First-principles data

At the PBEsol level, the In₂Al₃P₃As₂ (010) surface (Cm, no. 8) (4.0 Å film) shows an electron affinity (EA) of 3.7 eV.
According to vdW-DF3-opt1, the BaSrW₂O₈ (100) surface (I4̄m2, no. 119) (3.9 Å film) has an electron affinity (EA) of 2.6 eV.
According to HISS, the AgZnGaS₃ (010) surface (Cm, no. 8) (9.5 Å film) has an electron affinity (EA) of 3.5 eV.
At the rev-vdW-DF2 level, the Ca₄BiTe₂Br (100) surface (I4/mmm, no. 139) (9.4 Å film) shows an electron affinity (EA) of 2.8 eV.
At the AM05 level, a (100) film of SrZnAsF (about 8 Å thick) shows an electron affinity (EA) of 1.9 eV.
According to vdW-DF, the ordered CdS₀.₈Se₀.₂ (112̄0) surface (R3̄m, no. 166) (3.8 Å film) has an electron affinity (EA) of 4.2 eV.
According to LDA, the MnBiS₂Cl (010) surface (Pnma, no. 62) (5.7 Å film) (remark: not the ground state) has an electron affinity (EA) of 4.6 eV.
At the HSE06 level, the RbTiSe₂ (001) surface (C2/c, no. 15) (5.5 Å film) shows an electron affinity (EA) of 3.5 eV.
According to HSE06+D3(BJ), a sheet of ZrSnS4 (C2/m) (2 layers) has an electron affinity (EA) of 5.2 eV.
At the r2SCAN+D3(BJ) level, a sheet of SnGeSSe₃ (Cm, no. 8) (2 layers) (remark: doubtful) shows an electron affinity (EA) of 5.5 eV.
According to HSE06, the ordered In₀.₅Al₀.₅P (110) surface (I4̄2d, no. 122) (6.0 Å film) has an electron affinity (EA) of 4.6 eV.
At the MS1 level, the Sc₂Te₃ (010) surface (P2₁/m, no. 11) (6.1 Å film) shows an electron affinity (EA) of 4.3 eV.